1. the reaction cyclo[C(CC)CHCHC(CH2)CHCH]* → cyclo[C(CC)CHCHC(CH)CHCH]* + H* on Ru(0001): r2SCAN+rVV10//rev-vdW-DF2 (remark: the same calculation in rev-vdW-DF2 missed its lab check) activation barrier from the adsorbed reactant 0.59 eV
2. the reaction SiBr3N(CH3)2* → N(CH3)2* + SiBr3* on Si-terminated hexagonal MoSi2(10-11): optB88-vdW//rev-vdW-DF2 (remark: the same calculation in rev-vdW-DF2 missed its lab check; a lower path, on which other bonds change too, may exist) activation barrier from the adsorbed reactant 1.42 eV, energy of the transition state relative to the gas-phase reactant 0.54 eV
3. reaction Mo((CH3)3CN)2Cl2* → Mo(CH3C(CH2)(CH3)N)((CH3)3CN)Cl2* + H* on Mo(110): rev-vdW-DF2 (remark: this method missed its lab check; it probably has a faster way to split) activation barrier from the adsorbed reactant 0.70 eV, energy of the transition state relative to the gas-phase reactant -4.83 eV
4. formation of cyclo[C(CH₃)CH₂CH₂CH₂CH]* and H* from cyclo[C(CH₃)CH₂CH₂CH₂CH₂]* on the Al₃Sc(111) facet with Al/Sc termination: RPBE//rev-vdW-DF2 activation barrier from the adsorbed reactant 0.49 eV
5. dissociation of adsorbed HCOO into adsorbed HCO and O on Rh(111): optB88-vdW//rev-vdW-DF2 (remark: the same calculation in rev-vdW-DF2 missed its lab check) activation barrier from the adsorbed reactant 1.21 eV
6. surface reaction AlH(CH₂CHCH₂)_ads → AlH_ads + CH₂CHCH₂_ads at the Al/Ni-terminated (110) surface of NiAl: rev-vdW-DF2 (remark: this method missed its lab check) activation barrier from the adsorbed reactant 0.66 eV
7. dissociation of adsorbed SiF₄ into adsorbed SiF₃ and F on Ir(111): r2SCAN+rVV10//rev-vdW-DF2 (remark: the same calculation in rev-vdW-DF2 missed its lab check) activation barrier from the adsorbed reactant 0.89 eV, energy of the transition state relative to the gas-phase reactant 0.55 eV
8. elementary step CH₃F* + * → CH₃* + F* on C54-TiSi₂(111) with Si termination: optB88-vdW//rev-vdW-DF2 (remark: the same calculation in rev-vdW-DF2 missed its lab check) activation barrier from the adsorbed reactant 0.83 eV, energy of the transition state relative to the gas-phase reactant 0.60 eV